Pb3Sn3S2Se4 in P-3m1, trigonal by HISS -> computed lowest direct bandgap 0.283 eV
Ni3ZnC in Pm-3m, B substituting for C, 1 in 8 by r2SCAN -> energy of substitution -0.2 eV
Ra2TeH2, (101) film, about 8 Å thick (on the ordered crystal's own axes), with F for the outermost H by HSE06 -> EA 0.8 eV
rock-salt SnSe in Fm-3m, (001) surface, 14.9 Å film by r2SCAN -> E_surf 0.2 J m-2
NiAu4Cu5 in P4/mmm, tetragonal, (110) surface plane, 8.2 Å film by r2SCAN -> mean nearest-neighbour distance 2.568 Å, film thickness (nucleus to nucleus) 6.102 Å, smallest interatomic separation 2.353 Å
SrHfP2 in R3m, rhombohedral, (11-20) surface plane, 5.7 Å film by LDA -> valence band maximum below the vacuum level 3.5 eV
NaMgLaTeO6 in P21/m, Nb substituting for Te, 1 in 4 by PBEsol (remark: doubtful: the moment doesn't fit the electron count, so bands are partly filled on this k-mesh) -> optical reflectance for 589 nm light 11.29 %, refractive index n (λ = 589 nm) 2.012, optical constant k at λ = 589 nm 0.027, refractive index n (λ = 193 nm) 2.260, optical constant k at λ = 193 nm 0.519
YIrAl4Si2 in P4/mmm, tetragonal by r2SCAN -> cell length a 4.167 Å, lattice parameter c 8.137 Å
D03-ordered Fe3Al, platinum at the iron position (next to 4 Al and 4 Fe), 16.7% Pt by revTPSS -> DOS within ~0.4 eV of E_F 0.657 states/eV per atom, near-E_F spin polarization -31.05 %, M_tot per cell 10.91 μ_B, maximum site-projected spin moment 2.555 μ_B
delafossite LaCuO2 in R-3m, Mo substituting for La, 1 in 13 by DD-r²SCANH -> computed energy gap between occupied and unoccupied states 3.049 eV, M_tot per cell 3 μ_B
Au2In3, (0001) film, about 13 Å thick, with Sn for the outermost In by LDA -> DOS within ~0.2 eV of E_F 0.507 states/eV per atom
SrCa2Zn3 in P4/mmm, (110) surface, 5.2 Å film by HSE06 -> DOS within ~0.2 eV of E_F 0.594 states/eV per atom